r²SCAN+rVV10 run on clean Cu(111) surface, reaction HfCp(NMe2)3 → C11H22HfN3* + H* (by C-H scission; HfCp(NMe2)3 = (cyclopentadienyl)tris(dimethylamido)hafnium) at a full inhibitor layer of ethanol (bound by EtOH → C2H5O* + ½ H2; 4.7 per nm²), less one molecule per cell,, cell footprint 1.48 nm² (remark: the inhibitors move aside, over an unknown barrier) finished: TS bond length of the reacting C–H pair = 2.15 Å, TS bond length of the reacting H–Cu pair = 1.70 Å, TS bond length of the reacting C–Cu pair = 2.52 Å
r²SCAN+rVV10 run on bare Ru(0001), reaction HfCp(NMe2)3 → C11H22HfN3* + H* (by C-H scission; HfCp(NMe2)3 = (cyclopentadienyl)tris(dimethylamido)hafnium) at a full inhibitor layer of benzenethiol (bound by PhSH → C6H5* + S* + ½ H2; 1.9 per nm²), 1.57 nm² cell (remark: the inhibitors move aside, over an unknown barrier) finished: TS bond length of the reacting C–H pair = 1.60 Å, TS bond length of the reacting H–Ru pair = 4.05 Å, TS bond length of the reacting C–Ru pair = 2.35 Å
r²SCAN+rVV10 run on clean W(110) surface, reaction Hf(NMe2)4 → C8H23HfN4* + H* (by C-H scission; Hf(NMe2)4 = tetrakis(dimethylamido)hafnium) at a full inhibitor layer of trimethylamine (bound by NMe3 → C3H8N* + ½ H2; 3.4 per nm²), cell footprint 1.48 nm² (remark: an unconfirmed saddle; the inhibitors move aside, over an unknown barrier) finished: TS bond length of the reacting C–H pair = 1.62 Å, TS bond length of the reacting H–W pair = 2.13 Å, TS bond length of the reacting C–W pair = 2.70 Å
r²SCAN+rVV10 run on clean Mo(110) surface, reaction Mo(PhEt)2 → C16H19Mo* + H* (by C-H scission; Mo(PhEt)2 = bis(ethylbenzene)molybdenum) at a full inhibitor layer of pyridine (bound by pyridine → C5H4N* + ½ H2; 4.6 per nm²), cell footprint 1.54 nm² finished: TS bond length of the reacting C–H pair = 1.63 Å, TS bond length of the reacting H–Mo pair = 1.84 Å, TS bond length of the reacting C–Mo pair = 2.38 Å
r²SCAN+rVV10 run on clean Pt(111) surface, reaction Hf(NMe2)4 → C8H23HfN4* + H* (by C-H scission; Hf(NMe2)4 = tetrakis(dimethylamido)hafnium) at a full inhibitor layer of butanethiol (bound by BuSH → C4H9S* + ½ H2; 5.4 per nm²), cell footprint 1.67 nm² (remark: a surface atom is drawn up, over an unknown barrier; an unconfirmed saddle) finished: TS bond length of the reacting C–H pair = 1.99 Å, TS bond length of the reacting H–Pt pair = 1.64 Å, TS bond length of the reacting C–Pt pair = 3.57 Å
r²SCAN+rVV10 run on clean TiSi₂(001) with the C54 structure, reaction Hf(NMe2)4 → C8H23HfN4* + H* (by C-H scission; Hf(NMe2)4 = tetrakis(dimethylamido)hafnium) at a full inhibitor layer of butylphosphonic acid (bound by BuPO3H2 → PC4H10O3* + H*; 3.8 per nm²), cell footprint 1.57 nm² (remark: an unconfirmed saddle; the slab has a lower form) finished: TS bond length of the reacting C–H pair = 1.71 Å, TS bond length of the reacting H–Ti pair = 1.98 Å, TS bond length of the reacting C–Si pair = 5.37 Å
r²SCAN+rVV10 run on clean Co(0001) surface, reaction Hf(NMe2)4 → C8H23HfN4* + H* (by C-H scission; Hf(NMe2)4 = tetrakis(dimethylamido)hafnium) at a full inhibitor layer of acetic acid (bound by AcOH → C2H3O2* + ½ H2; 6.8 per nm²), less one molecule per cell,, cell footprint 1.47 nm² (remark: an unconfirmed saddle) finished: TS bond length of the reacting C–H pair = 1.86 Å, TS bond length of the reacting H–Co pair = 1.79 Å, TS bond length of the reacting C–Co pair = 2.87 Å